First-principles data

DFT (LDA) gives Tl$_{2}$HSBr (No. 11) a harmonic mean of the directional hole effective masses of 0.822 m_0.
DFT-PBEsol gives CaMg$_{3}$O$_{8}$ (No. 148) a harmonic mean of the directional hole effective masses of 1.646 m_0 and an energy of mixing ΔE$_{mix}$ (reference states: MgO$_{2}$ and CaO$_{2}$, both in space group Pa$\bar{3}$) of 12.21 meV per atom.
SCAN predicts that YScN$_{2}$ (No. 47) has a harmonic mean of the directional hole effective masses of 0.366 m_0.
BLYP+D3 predicts that ordered Mg$_{0.5}$Cd$_{0.5}$Se$_{0.25}$Te$_{0.75}$ (No. 6) has a harmonic mean of the directional hole effective masses of 0.379 m_0.
GLLB-SC gives ordered Ga$_{2}$SiTe$_{0.5}$Se$_{0.5}$ (No. 82) a harmonic mean of the directional hole effective masses of 0.190 m_0.
LAK gives ordered Ba$_{0.5}$Sr$_{0.5}$Ca$_{2}$PSb (No. 107) (remark: doubtful) a harmonic mean of the directional hole effective masses of 1.369 m_0.
TM gives Mg$_{2}$Ga$_{2}$S$_{2}$Se$_{3}$ (No. 164) a harmonic mean of the directional hole effective masses of 0.557 m_0.
SOGGA gives CsHg2InSe4 (I222) a harmonic mean of the directional hole effective masses of 1.454 m_0.
r2SCAN+D3(BJ) predicts that Bi$_{2}$Sb$_{4}$Se$_{9}$ (No. 2) has a harmonic mean of the directional hole effective masses of 0.224 m_0 and an energy of mixing ΔE$_{mix}$ (reference states: Bi$_{2}$Se$_{3}$ and Sb$_{2}$Se$_{3}$, both in space group R$\bar{3}$m) of -1.678 meV per atom.
optB88-vdW gives ordered W$_{0.5}$Mo$_{0.5}$STe (No. 10) a harmonic mean of the directional hole effective masses of 0.970 m_0.
PBEsol+D3 gives a sheet of InSbO3 (R-3) (1 layer) a harmonic mean of the directional hole effective masses of 1.944 m_0.
DFT-r2SCAN predicts that Mg$_{4}$ZnCdO$_{6}$ (No. 5) has a harmonic mean of the directional hole effective masses of 0.950 m_0.
DFT-PBEsol predicts that Li3AgHg2Si2Se8 (P1) has a harmonic mean of the directional hole effective masses of 0.570 m_0 and an energy of mixing ΔE$_{mix}$ (reference states: Li$_{2}$HgSiSe$_{4}$ and Ag$_{2}$HgSiSe$_{4}$, both in space group Pmn21) of -0.572 meV per atom.
DFT (LDA) predicts that ordered CdSn$_{0.5}$Si$_{0.5}$P$_{2}$ (No. 82) has a harmonic mean of the directional hole effective masses of 0.239 m_0.
DFT-PBEsol gives Sr$_{2}$PbZr$_{3}$F$_{18}$ (No. 71) a harmonic mean of the directional hole effective masses of 1.549 m_0 and an energy of mixing ΔE$_{mix}$ (reference states: SrZrF$_{6}$ and PbZrF$_{6}$, both in space group Fm$\bar{3}$m) of 0.165 meV per atom.
rVV10 gives a sheet of ScSeCl (Pmmn) (1 layer) a harmonic mean of the directional hole effective masses of 0.349 m_0.
DFT-PBEsol predicts that BaCaBiBr (No. 166) has a harmonic mean of the directional hole effective masses of 1.991 m_0, an arithmetic mean of the Voigt and Reuss shear moduli of 12.83 GPa, a polycrystalline Young's modulus (Hill) of 33.53 GPa, a c$_{11}$ of 45.23 GPa and a c$_{12}$ of 24.87 GPa.
DFT-r2SCAN predicts that LaY$_{2}$In$_{3}$Se$_{6}$ (No. 12) has a harmonic mean of the directional hole effective masses of 0.255 m_0, an arithmetic mean of the Voigt and Reuss shear moduli of 21.64 GPa, a polycrystalline Young's modulus (Hill) of 54.78 GPa, an energy of mixing ΔE$_{mix}$ (reference states: YInSe$_{2}$ and LaInSe$_{2}$, both in space group R$\bar{3}$m) of 4.087 meV per atom, a ν$_{H}$ of 0.266 and a longitudinal wave velocity of the polycrystalline aggregate of 3.582 km s⁻¹.
DFT-r2SCAN predicts that ordered Cd$_{0.25}$Hg$_{0.25}$Zn$_{0.5}$Se (No. 6) has a harmonic mean of the directional hole effective masses of 0.224 m_0, an arithmetic mean of the Voigt and Reuss shear moduli of 19.71 GPa, a polycrystalline Young's modulus (Hill) of 52.89 GPa, a maximum zone-centre phonon frequency ω$_{max}$ of the modelled cell of 209.5 1/cm, a ν$_{H}$ of 0.342 and a longitudinal wave velocity of the polycrystalline aggregate of 3.662 km s⁻¹.
SOGGA gives Ca4CuAg3Te4F4 (I-42m) (remark: doubtful) a harmonic mean of the directional hole effective masses of 0.420 m_0.
DFT-r2SCAN predicts that RbNa$_{2}$SbO$_{4}$ (No. 23) (remark: doubtful) has a harmonic mean of the directional hole effective masses of 3.460 m_0.
DFT-r2SCAN gives In3GaAl2P6 (Cm) a harmonic mean of the directional hole effective masses of 0.274 m_0.
DFT-r2SCAN gives CsTlO$_{2}$ (No. 166) (remark: doubtful) a harmonic mean of the directional hole effective masses of 1.167 m_0.
DFT-HSE06 predicts that AgInSO (P2/m) has a harmonic mean of the directional hole effective masses of 0.523 m_0.